Calculated properties

Crystal & Space group & System & Theory & Emission FWHM at 300 K for electron capture in charge state +1 [eV] \\
\hline
3C-SiC & F$\bar{4}$3m & Pd$_{Si}$ & hybrid DFT (HSE06) & 0.39 \\